V$_3$SnN in Pm-3m by HSE12s → Poisson's ratio (Hill average) 0.339, longitudinal speed of sound in a polycrystal 6.641 km/s, transverse speed of sound in a polycrystal 3.276 km/s, elastic Debye temperature 471.6 K
YInS2 in R-3m by PBEsol → energy of formation -1.4 eV per atom
B$_2$NP in Pmn2$_1$ by PET-OMat-S (machine-learned potential) → bulk modulus 224 GPa
AlGaSe$_5$ in I-4, under an applied pressure of 2 GPa by HSE12s → calculated smallest direct gap 2.496 eV
Fr2CsH3 in I4/mmm by LDA → hole mass (harmonic mean over directions) 0.546 m_e
MgZn4Se2Te3 in I-4m2, -1.2% uniaxial strain along [001] by PBEsol → calculated band gap 1.2 eV
beta-TiBr$_3$ in P6$_3$/mcm by LDA → net moment 0.0 μB per atom
Ga$_3$NAs$_2$ in I-4m2 by MS-PBEl → volume 19 Å³ per atom
In7PAs6 in R3m by HISS → calculated band gap 0.8 eV
CaZrP$_2$ in R-3m by MS0 → density of states within about 0.2 eV of the Fermi level 0.102 states/eV per atom
Zr$_3$C in C2/m by PBEsol → density of states within about 0.4 eV of the Fermi level 0.857 states/eV per atom
Sr$_2$Ru$_4$GaGeAs$_2$ in Amm2 by HSE06 → calculated band gap 0.0 eV
Sc$_2$WB$_6$ in P6/mmm by HSE06 → calculated band gap 0.0 eV
CaB2Te4 in Cccm by r2SCAN (remark: doubtful: the gap is so narrow that the bands may be inverted) → mean electron mass 0.36 electron masses
MgCuO2 in Cmme, -3% uniaxial strain along [010] by r2SCAN → lattice constant a 6.106 Å, lattice constant b 7.977 Å, lattice constant c 3.061 Å, density 5.339 g/cm³, mean distance to the nearest neighbour 1.977 Å, shortest distance from Cu to its first shell of neighbours 1.947 Å
BaAsH in R3m by r2SCAN → mean electron mass 0.42 electron masses